Computed values

formula & space group & case & functional & remark & result \\
\hline
monoclinic InGaZnO$_{4}$ & P2/m & In vacancy adjacent to a H interstitial defect, Ga and Zn ordered in rows, charge -1, spin 1/2, on the In site with 6 O at a mean 2.19 Å, about Cs symmetry, nucleus: In with 6 O at 2.12 to 2.27 Å, 3.99 Å from the atom with the most spin, mean of 2 alike & PBEsol on HSE06 geometries & - & quadrupole coupling eQVzz/h of ¹¹⁵In -127 MHz; net spin on the atom (in its Voronoi cell) 0.000 electrons \\
sixfold-coordinated site on GaF$_{3}$(01$\bar{1}$2) & - & reaction Ga* + 3 F* + 2 SiCl4(g) → Ga vacancy + GaFCl2(g) + 2 SiFCl3(g) at a top Ga atom (originally bonded to 6 F), 2.01 nm² cell & HSE06-D3(BJ)//r²SCAN+rVV10 & r2SCAN+rVV10 missed its lab check on which materials etch & overall reaction energy per atom removed 2.32 eV \\
a-Al$_{2}$O$_{3}$ with OH coverage of 7.2 nm⁻² & - & O atom (bonded to C, and to Al of the surface) of intact adsorbed HCHO, coverage 0.90 per nm² & r²SCAN ΔSCF on r²SCAN+rVV10 geometries & not checked against measurements; one small patch, and a learned potential made the glass; the surface is metastable, as it has a lower form; at best metastable, as a reacted form is lower; less sure, as electrons probably drifted into a level that the hole pulls down & core-level O 1s binding-energy shift (relative to O bonded to C in gaseous HCHO) -0.08 eV; final-state (screening) part of the O 1s shift (relative to O bonded to C in gaseous HCHO) -1.86 eV \\
SiO$_{2}$/Si$_{0.75}$Ge$_{0.25}$(001) strained to Si & - & Si dangling bond (backed by two Si and one Ge, a centre of the Pb family) near the interface, 0.9 Å into the Si0.75Ge0.25 from interface 1, total charge 0, reaction: Si• + NH3 → Si-NH2 + H & r²SCAN+rVV10 & one path at one site in one model; the bonds that change differ from those named; the released atom ends up bonded, not free; may include a change elsewhere in the stack; the products have a lower arrangement; not checked against measurements & energy of the final state relative to the neutral dangling bond alone and NH3 in the gas -0.15 eV \\
aqueous-phase reaction between SiF$_{3}$(SnH$_{3}$) and H$_{2}$O forming SiF$_{3}$(OH) and SnH$_{4}$ & - & undissociated molecules at 1 mol/L in pure water, no explicit solvent & ωB97M-V/SMD//B3LYP-D4 & checked against only a few measurements & Gibbs energy of reaction at 25 °C -95.4 kJ/mol; electronic energy of reaction -77.6 kJ/mol \\
adsorbate layer of CH$_{3}$CH(CH$_{2}$)CH$_{3}$ on RuAl(100) with Al termination & - & 1.07 nm² cell & rev-vdW-DF2 & - & work function (3.7 per nm²) 4.02 eV; mean Bader charge per adsorbate (3.7 per nm²) -0.78 e; work function (4.7 per nm²) 4.29 eV; mean Bader charge per adsorbate (4.7 per nm²) -0.76 e; work function (5.6 per nm²) 4.22 eV; mean Bader charge per adsorbate (5.6 per nm²) -0.75 e \\
thermal (plasma-free) ALD of Mo on Mo(110), MoO$_{2}$Cl$_{2}$ + NH$_{3}$ chemistry & - & doses: 10 Pa for 2 s then 100 Pa for 10 s, with 5 s purges & a mean-field microkinetic model on rev-vdW-DF2 (worse than guessing on published processes) & this model missed its lab check; saturation is unsure, as dense layers rebuild the surface; no growth of Mo, with solid MoN favoured; that may be false, as this functional puts deposition too far uphill & net Mo growth per cycle (200 °C) 0.00 atoms/nm²; net Mo growth per cycle (300 °C) 0.00 atoms/nm² \\
4H-SiC & - & Al substitutional on Si adjacent to an O interstitial defect, 4H polytype, charge 0, spin 1/2, on the quasi-cubic site of Si, about Cs symmetry, nucleus: Si with 4 C at 1.82 to 1.88 Å, 1.82 Å from the atom with the most spin, mean of 2 alike & DD-PBE0 on HSE06 geometries & the isotropic part lacks core polarization & isotropic ²⁹Si hyperfine coupling a 28.6 MHz; axial ²⁹Si hyperfine coupling b (A∥ = a + 2b) 0.77 MHz \\
SiO$_{2}$ in a low-density amorphous state & - & one Ar atom, at one cell's lowest site, centred 3.45 Å from the nearest atom of the undisturbed glass, closest contact Ar to O 3.46 Å & r²SCAN on r²SCAN+rVV10 geometries & not checked against measurements; the glass is a bond-switching model & solution energy (from the free gas, negative if bound) -0.10 eV \\
m-HfO$_{2}$ & - & W substitutional on Hf, charge -1, spin 3/2, about C1 symmetry, nucleus: O with 2 Hf at 2.03 to 2.11 Å and 1 W at 2.11 Å, 2.11 Å from the atom with the most spin & HSE06 & - & principal ¹⁷O hyperfine value (smallest in size) 0.16 MHz; principal ¹⁷O hyperfine value (middle in size) 2.05 MHz; principal ¹⁷O hyperfine value (largest in size) 5.14 MHz; core-polarization part of the isotropic ¹⁷O hyperfine coupling 0.87 MHz \\
Ge–H oxidation in Ge(SiH$_{3}$)$_{3}$–H (SiGe cluster model) by H$_{2}$O$_{2}$(aq) & - & 3 further explicit waters, etchant at 1 mol/L, one-step oxidation & ωB97M-V/SMD//B3LYP-D4 & this method missed its lab check; B3LYP-D4 and ωB97M-V disagree, so the saddle may be misplaced; probably too high, as this functional overestimates saddles with a long O-O bond; ωB97M-V's barriers for Ge and SiGe are far above those from measured etch rates & gas-phase electronic part of the Gibbs energy barrier at 25 °C 79.3 kJ/mol; continuum solvation part of the Gibbs energy barrier at 25 °C 39.3 kJ/mol; zero-point part of the Gibbs energy barrier at 25 °C -6.8 kJ/mol; thermal enthalpy part of the Gibbs energy barrier at 25 °C 1.8 kJ/mol; entropic (-TΔS) part of the Gibbs energy barrier at 25 °C 48.0 kJ/mol \\
zinc-blende AlAs & F$\bar{4}$3m & C substitutional on As, charge -1, no free-carrier scattering, 1e20 defects/cm³ & HSE06 (partly with r²SCAN force constants) + T-matrix and Boltzmann transport & the same calculation in r2SCAN missed its lab check on dopants that give free carriers; the defect's scattering is probably a little low & lattice thermal conductivity at 300 K (with only the defect's force-constant change) 57.9 W/(m K) \\
bare Ru(0001) & - & reaction HfCl4 → HfCl3* + Cl* at a full inhibitor layer of CF3COOH (bound by CF3COOH → C2O2F3* + ½ H2; 6.3 per nm²), less one molecule per cell,, 1.57 nm² cell & r²SCAN+rVV10 & not checked against measurements; includes a rearrangement of the surface; the inhibitors move aside, over an unknown barrier & reaction energy (from the separated reactants to the adsorbed products) -1.56 eV \\
SiI$_{2}$OH* → SiI$_{2}$* + OH* step on ruthenium/silicon-terminated CsCl-type RuSi(110) & - & - & RPBE//rev-vdW-DF2 & not checked against measurements & reaction energy (each species adsorbed separately) 1.21 eV \\
gas-phase EI fragmentation MnO$_{2}$ + e⁻ → [MnO]⁺ + O + 2e⁻ & - & - & CCSD(T)//ωB97X-D3(BJ) & not checked against measurements; a large triples correction; spin-contaminated & thermochemical threshold energy at 0 K 13.10 eV \\
wurtzite GaN & - & Ga antisite on the N site, net spin 1 μB at charge +3 and 2 μB at charge +2, in a metastable form at charge +2 & HISS & one charge is never the lowest (negative U); such values missed their lab check & vertical emission energy if radiative (electron capture at charge +3) 1.10 eV; vertical photoionization energy (electron release from charge +2) 3.67 eV; vertical emission energy if radiative (hole capture at charge +2) 0.39 eV; vertical photoionization energy (hole release from charge +3) 2.96 eV \\
diamond cubic Si & Fd$\bar{3}$m & Ir interstitial defect, in its lowest form at each charge & r2SCAN & - & lowest principal value of the elastic dipole (positive if it expands the crystal) (charge -1, Fermi level at the valence band top) 4.7 eV; middle principal value of the elastic dipole (positive if it expands the crystal) (charge -1, Fermi level at the valence band top) 5.0 eV; highest principal value of the elastic dipole (positive if it expands the crystal) (charge -1, Fermi level at the valence band top) 5.0 eV \\
gaseous SiH(NMe2)3 & - & name: tris(dimethylamino)silane (3DMAS) & binary-encounter-Bethe (BEB) theory on Hartree-Fock orbitals with an ωB97M-V threshold & not checked against measurements & total electron-impact ionization cross section at 50 eV 24.5 Å²; total electron-impact ionization cross section at 70 eV 26.2 Å²; total electron-impact ionization cross section at 100 eV 25.6 Å²; total electron-impact ionization cross section at 200 eV 20.4 Å²; total electron-impact ionization cross section at 500 eV 12.0 Å²; total electron-impact ionization cross section at 1000 eV 7.24 Å² \\
gaseous PbOF⁺ & - & singlet, cation of: fluorooxolead & ωB97X-D3(BJ) & a ground state's spin is unsure & harmonic wavenumber (mode 1 of 3 in ascending order) 214 cm-1; harmonic wavenumber (mode 2 of 3 in ascending order) 554 cm-1; harmonic wavenumber (mode 3 of 3 in ascending order) 923 cm-1 \\
the reaction SiHCl3* → SiCl3* + H* on Co(0001) & - & - & harmonic transition-state theory on RPBE//rev-vdW-DF2 & the path may rise further; it probably has a faster way to split; only an estimate, as no saddle converged; further bonds break past the saddle; the reactant is unbound in this method, so this means little & log10 of the forward rate constant in s⁻¹ (200 °C) 1.5; log10 of the forward rate constant in s⁻¹ (300 °C) 3.3; log10 of the forward rate constant in s⁻¹ (400 °C) 4.5 \\
the gas-phase reaction HfF3Cl → HfF2Cl + F & - & - & PBE0-D3(BJ) & not checked against measurements & bond dissociation enthalpy at 298 K 647.8 kJ/mol; reaction entropy at 298 K and 1 bar 146 J/(mol K) \\
amorphous HfSiO4 & - & reaction Hf-O + H2O → Hf-OH + H-O of one molecule with one Hf-O bond, lowest found in a search over such bonds & r²SCAN on r²SCAN+rVV10 geometries & the same calculation in r2SCAN+rVV10 missed its lab check on reaction energies; a learned potential made the glass; the search is unsure in glasses with a metal; the attacked bond doesn't fully break & reaction energy (from the free gas and the empty glass, negative if favourable) -1.53 eV \\
CH* on I-precovered Ir(111), 5.8 I nm⁻² & - & 1.03 nm² cell & rev-vdW-DF2 & - & shortest bond from adsorbate C to surface Ir 1.99 Å; C-H bond length within the adsorbate 1.10 Å \\
AlI$_{2}$(ads) on Cu(111) & - & - & RPBE//rev-vdW-DF2 & the same calculation in rev-vdW-DF2 missed its lab check & formation energy (against Al(s), HI(g) and H2(g)) -2.47 eV \\
zinc-blende InP & - & As substitutional on In, charge +2 & PBEsol & - & on-site force constant of As (in any direction) 10.6 eV/Å² \\
amorphous In-Ga oxide (In:Ga = 3:1) & - & O atom (bonded to 3 In and 1 Ga; 2.74 Å from the defect) at an O vacancy holding one H (charge -1; as H on metal; the missing O was bonded to 3 In and 1 Ga; nearest metals In at 2.0 Å, Ga at 2.1 Å, In at 2.5 Å, In at 3.3 Å and In at 3.6 Å) & HSE06 on r²SCAN geometries & such values missed their lab check; a learned potential made the glass; it may ionize in a larger cell; metals trap two of the electrons, and in HSE06 such forms are almost never as stable as charge +1; includes a lasting rearrangement of the glass & quadrupole coupling C_Q of ¹⁷O 1.94 MHz \\
gas-phase reaction Nb(NtBu)(OiPr)3 → Nb(NtBu)H(OiPr)2 + Me2CO & - & - & r²SCAN-D4//PBE0-D3(BJ) & not checked against measurements & reaction enthalpy at 298 K 199.2 kJ/mol \\
single gas-phase pair of neutral Be and Rb atoms & - & lowest electronic state found, spin-unrestricted & scalar-relativistic ωB97M-V & unlike r2SCAN's & net number of unpaired spins (0.8 Å apart) 1; net number of unpaired spins (1.1 Å apart) 1; net number of unpaired spins (1.2 Å apart) 1; net number of unpaired spins (1.3 Å apart) 1; net number of unpaired spins (1.4 Å apart) 1; net number of unpaired spins (1.5 Å apart) 1 \\
the reactant complex of the gas-phase protolysis Si(CH3)3(N(CH3)2) + HCl → SiCl(CH3)3 + HN(CH3)2 & - & singlet & PBE0-D3(BJ)//ωB97X-D3(BJ) & not checked against measurements & enthalpy at 298 K relative to the separated reactants -59.1 kJ/mol \\
porous organosilicate glass (SiCOH) with two methyl groups to three Si (modelled as Si27C18O45H54) & - & one NH3 molecule, at one cell's lowest site, centred 2.67 Å from the nearest atom of the undisturbed glass, closest contact H to H 2.64 Å, at rest & r²SCAN+rVV10 & the glass is a bond-switching model & harmonic wavenumber of the guest with the glass held still (7th highest mode) 230 cm-1; harmonic wavenumber of the guest with the glass held still (8th highest mode) 220 cm-1; harmonic wavenumber of the guest with the glass held still (9th highest mode) 180 cm-1; harmonic wavenumber of the guest with the glass held still (10th highest mode) 110 cm-1; harmonic wavenumber of the guest with the glass held still (11th highest mode) 70 cm-1 \\
*CH$_{3}$O → *CH$_{3}$ + *O on the Al/Rh-terminated RhAl(110) facet & - & - & harmonic transition-state theory on rev-vdW-DF2 & this method missed its lab check on barriers & log10 of the forward rate constant in s⁻¹ (200 °C) -0.1; log10 of the forward rate constant in s⁻¹ (300 °C) 2.2; log10 of the forward rate constant in s⁻¹ (400 °C) 3.8; log10 of the backward rate constant in s⁻¹ (300 °C, per site at unit coverages) -1.0 \\
hydroxylated monoclinic ZrO$_{2}$ ($\bar{1}$11) facet with 4.5 μ-OH groups per nm² & - & surface Zr atom (bonded to 7 O and H, and to Si of the adsorbate; 1.2 Å below the adsorbate-free surface's top heavy atom) beside reacted SiH2I2 (split into SiH2 (on O and Zr), I (on Zr) and I (with no bond to the surface)), coverage 0.75 per nm² & r²SCAN+rVV10 & other products may be lower & shortest bond length Zr-O 2.03 Å; longest bond length Zr-O 2.65 Å; bond length Zr-H 2.27 Å; bond length Zr-Si (to the adsorbate) 3.07 Å \\